DFT results

Compound & Space group & Case & measured & Theory & Result \\
\hline
scandium aluminate (ScAlO3) & R3c & - & - & LDA & electron effective mass 3.20 electron masses \\
InGa3PAs2Sb & Pmm2 & - & - & PBEsol & longitudinal speed of sound in a polycrystal 4.625 km/s; transverse speed of sound in a polycrystal 2.640 km/s; elastic Debye temperature 300.0 K \\
(010)-oriented M'-yttrium tantalate surface & - & t_film = 10.8 Å & - & PBEsol & ionization energy 7.64 eV \\
Ti3AlC2 & P63/mmc & - & - & PBE & density of states within about 0.4 eV of the Fermi level 0.329 states/eV per atom \\
(110)-oriented zinc-blende gallium phosphide surface & - & t_film = 11.6 Å & surface energy 1.9 J/m² (zinc-blende, (110) face) & PBEsol & surface energy 0.89 J/m² \\
(110)-oriented rock-salt tin selenide surface & - & t_film = 4.2 Å & - & PBEsol & mean distance to the nearest neighbour 2.746 Å; distance between the film's outermost nuclei 2.090 Å; shortest distance between two atoms 2.746 Å \\
Hf5ZrN6 & P-6m2 & - & - & PET-OMAD-S (machine-learned potential) & formation energy -1.91 eV per atom \\
(11-20)-oriented AlTaCSi surface & R3m & t_film = 4.6 Å & - & r²SCAN & density of states within about 0.2 eV of the Fermi level 0.334 states/eV per atom \\